PBEsol+DMFT predicts that the (110) surface of RhIr2Fe (Pmm2) (6.5 Å slab) (remark: not the ground state) has a max. long-lived d moment (PM state) of 2.233 μ_B and a largest instantaneous d-electron local moment of 2.638 μ_B.

r2SCAN+rVV10 predicts that the (010) surface of Ga5NiSc6 (Cmmm) (20.8 Å slab) has a near-Fermi-level density of states (DOS, window half-width ≈ 0.2 eV) of 0.623 states/eV per atom.

MS1 gives AuMgBa (P31m) a near-Fermi-level density of states (DOS, window half-width ≈ 0.4 eV) of 0.662 states/eV per atom.

HSE06 predicts that a (10-11) surface slab of Ga2Fe3 (approximately 8 Å thick) has a near-Fermi-level density of states (DOS, window half-width ≈ 0.2 eV) of 0.246 states/eV per atom, a spin polarization ratio near the Fermi energy of 11.68 % and a largest atomic spin magnetic moment of 3.074 μ_B.

r2SCAN+SOC predicts that a Pt dopant on an Au site (PtAu) (site 1 of 3) in SnAuSb (R3) (1 of 12 replaced) has a substitution energy E_sub of -0.78 eV.

r2SCAN predicts that GeSiC (I41md) has a near-Fermi-level density of states (DOS, window half-width ≈ 0.2 eV) of 0.094 states/eV per atom.

HSE06 predicts that the (110) surface of half-Heusler RhMnSb (4.2 Å slab) has a near-Fermi-level density of states (DOS, window half-width ≈ 0.2 eV) of 0.403 states/eV per atom, a spin polarization ratio near the Fermi energy of -14.47 % and a largest atomic spin magnetic moment of 4.379 μ_B.

PBEsol gives a P dopant on a S site (PS) in Ti5As2S (Pbam) (1 of 4 replaced) a substitution energy E_sub of 0.32 eV.